First-principles data

* Tl2CdTiTe4 in I-42m, #121: PBE energy of formation -0.44 eV per atom
* MoNbAl4 in P2: PBE volume 16.2 Å³ per atom
* KAg2CoO3 in Pnma, #62: PBE+U largest spin moment on one atom 2.870 μB
* BiAlO3 in R3m, #160: PBE+D3(BJ) energy of formation -2.19 eV per atom